{"compound": "hexagonal Rh3Ta", "space_group": "P63/mmc, #194", "system": "at the lattice parameters of TaCo3", "method": "DFT-PBEsol", "bulk modulus [GPa]": 705}
{"compound": "trigonal W3TaS7Te", "space_group": "P3m1, #156", "method": "r²SCAN+D3(BJ)", "volume [Å³/atom]": 19}
{"compound": "Co2Pt", "space_group": "C2/m", "system": "spins parallel", "method": "DFT-PBEsol", "lattice constant a [Å]": 4.529, "lattice constant b [Å]": 2.615, "lattice constant c [Å]": 6.224, "density [g/cm³]": 14.10, "mean distance to the nearest neighbour [Å]": 2.468}
{"compound": "monoclinic SnNbHfS6", "space_group": "Cm, #8", "method": "PET-OMAD-S (machine-learned potential)", "remark": "doubtful: it includes the strain energy of another functional's geometry", "formation energy [eV/atom]": -1.0}